Simulation summary

Crystal & Symmetry & Case & experimental value & Theory & Remark & Result \\
\hline
LiSbSe2 & Pmmn & - & - & PET-OMat-S (machine-learned potential) & - & energy relative to the I41/amd order -4.246 meV/atom \\
Li & Fm-3m & - & Li (Im-3m): shear modulus 4.22 GPa; Li (bcc, Im-3m): Young's modulus 11.7 GPa, Poisson's ratio 0.36 (polycrystal, derived from measured elastic moduli) & MEAM (force field) & - & shear modulus (Hill average) 5.62 GPa; Young's modulus (Hill average) 14.75 GPa; energy relative to the R-3m structure -0.29 meV/atom; Poisson's ratio (Hill average) 0.311 \\
ordered AlAs$_{0.5}$Sb$_{0.5}$ & R3m & +2% biaxial strain parallel to (11-20) & - & GGA-PBE & - & lattice constant a 4.284 Å; lattice constant c 21.17 Å; density 3.770 g/cm³; mean distance to the nearest neighbour 2.565 Å; shortest distance from As to its first shell of neighbours 2.521 Å; longest distance from As to its first shell of neighbours 2.601 Å \\
palladium nickel silicide (PdNi$_{3}$Si$_{4}$) & Pm & - & - & PET-OMat-S (machine-learned potential) & - & shear modulus (Hill average) 61.44 GPa; Young's modulus (Hill average) 163.2 GPa \\
GeS$_{2}$ & - & 2D sheet & - & PBE+SOC & - & electron affinity 4.07 eV \\
GaIn$_{2}$B$_{3}$Sb$_{6}$ & P3m1 & - & - & GGA-PBEsol & - & volume 24.3 Å³ per atom \\
ordered Zr$_{0.25}$Ti$_{0.75}$O$_{2}$ & Pm & - & - & GGA-PBE & - & computed smallest direct gap 3.158 eV \\
ScBa2NbO6 & P4/mmm & +0.8% biaxial strain in the (001) plane & - & GGA-PBE & - & energy relative to the unstrained cell 1.760 meV/atom; mean in-plane stress, positive in tension 2.430 GPa \\
Zn$_{2}$GeSiN$_{4}$ & P2$_{1}$ & +3% biaxial strain parallel to (001) & - & HSE06@PBE & - & computed band gap 3.65 eV \\
Al2PAs & R3m & - & - & GFN1-xTB (tight binding) & - & bulk modulus 69 GPa \\
Li4ZrTiSi2O10 & P4mm & +2.4% biaxial strain in the (001) plane, other dimensions held & - & rigid-ion Morse (force field) & doubtful: it relaxed to a cell whose proportions differ from the given one's by over 8% & energy relative to the unstrained cell 14.66 meV/atom; mean in-plane stress, positive in tension 8.905 GPa \\
calcium cobalt arsenide (CaCo$_{2}$As$_{2}$) & I4/mmm & - & - & r²SCAN & - & computed band gap 0.00 eV \\